DFT results

At the the RPA on a reaction (on r²SCAN's orbitals, with some energies from r²SCAN) level, Fe1 Mn1 P2 in P2_1/m (reaction: anode_Li) (remark: from its rivals) shows a mean voltage with Li down to 0.05 V by the RPA of 0.74 V.
At the the RPA on a reaction (on r²SCAN's orbitals, with some energies from r²SCAN) level, Mn1 Mo1 P1 in Pnma (remark: from its rivals) shows a mean voltage with Li down to 0.05 V by the RPA of 0.58 V.
According to the RPA on a reaction (on r²SCAN's orbitals), wolframite-type ScNbO4 in P2/c has a mean voltage with Li down to 0.05 V by the RPA of 1.12 V.